Calculated properties

DFT-r2SCAN run on Ta4NiAl (#124), neutral V_Ta, 24-atom cell finished: average outward relaxation of the first-neighbor shell around the defect = -0.032 Å, maximum host-atom displacement = 0.429 Å
DFT-r2SCAN run on TiWN2 (#156), neutral V_W (site 1 of 2), 32-atom cell finished: average outward relaxation of the first-neighbor shell around the defect = -0.087 Å, maximum host-atom displacement = 0.363 Å
r2SCAN+D3(BJ) run on VPt3SSe7 (#6), neutral Vac_Se (site 6 of 7), 24-atom cell finished: average outward relaxation of the first-neighbor shell around the defect = 0.302 Å, maximum host-atom displacement = 0.367 Å
DFT-r2SCAN run on SrLa5In6 (#71), neutral Sr_La (site 2 of 3), 24-atom cell finished: average outward relaxation of the first-neighbor shell around the defect = 0.059 Å, maximum host-atom displacement = 0.093 Å
DFT-r2SCAN run on In5GaSb6 (#3), neutral V_In (site 1 of 3), 24-atom cell finished: average outward relaxation of the first-neighbor shell around the defect = -0.300 Å, maximum host-atom displacement = 0.356 Å
DFT-r2SCAN run on LaNiAl4Ge2 (R-3m), neutral La vacancy, 32-atom cell finished: average outward relaxation of the first-neighbor shell around the defect = -0.019 Å, maximum host-atom displacement = 0.045 Å
DFT-PBEsol run on GdAlO3 (#74), neutral V_Gd, 40-atom cell finished: average outward relaxation of the first-neighbor shell around the defect = 0.173 Å, maximum host-atom displacement = 0.175 Å
DFT-r2SCAN run on FeTeSe (#10), neutral V_Se, 24-atom cell (remark: doubtful) finished: average outward relaxation of the first-neighbor shell around the defect = 0.203 Å, maximum host-atom displacement = 0.236 Å